DFT results

Crystal & Space group & Theory & Remark & Density of electronic states g(E) within roughly 0.2 eV on either side of the Fermi level [states/eV per atom] & Spin polarization around the Fermi energy [%] & Highest spin magnetic moment among all atomic sites [μB] \\
\hline
Y3FeAl5 & P-62m & SOGGA & not the ground state & 0.820 & -53.67 & 1.410 \\